Calculations on C₄H₁₂Br₄FeP (F4̄3m, #216) with HISS yield a largest spin moment on one atom of 4.075 μB.

With GGA-PBEsol, we obtain for cesium hexafluoromanganate(IV) (P3̄m1, #164) (+2% biaxial strain parallel to (0001)) a largest spin moment on one atom of 2.700 μB, a magnetocrystalline anisotropy (positive for an easy axis) of 0.009 meV/atom, a magnetocrystalline anisotropy per volume (positive for an easy axis) of 0.083 MJ/m³, an orbital moment of the most magnetic element of -0.025 μB, an energy relative to the unstrained cell of 1.654 meV/atom and a mean in-plane stress, positive in tension of 1.063 GPa.

Calculations on V₂TiK₆F₁₈ (P3̄m1, #164) with PBE+U yield a largest spin moment on one atom of 0.980 μB.

With GGA-PBEsol, we obtain for WV₃Si₂C₆ (P3m1, #156) (P3m1 atomic arrangement with 8% mixed pairs) a largest spin moment on one atom of 0.040 μB, an energy relative to the P3m1 order with 0% unlike pairs of -1.122 meV/atom and a spin polarisation near the Fermi level of 2.71 %.

With r2SCAN meta-GGA, we obtain for BiTl2FeO6 (P1) (spins up-up-down) a largest spin moment on one atom of 3.876 μB and an energy relative to the parallel start of -17.92 meV per Fe atom.

Calculations on CoTi (Pm3̄m, #221) (uniaxial ε_[111] = -3.6%, ε_⊥ = 0) with vdW-DF (remark: doubtful) yield a largest spin moment on one atom of 0.733 μB and an energy relative to the unstrained cell of 14.93 meV/atom.

Calculations on Ho₂CN₂O₂ (P3̄m1, #164) (pressurized to 5 GPa) with TASK yield a largest spin moment on one atom of 3.877 μB.

With r2SCAN meta-GGA, we obtain for Mn2HfZr2S8 (C2/m) a largest spin moment on one atom of 4.379 μB.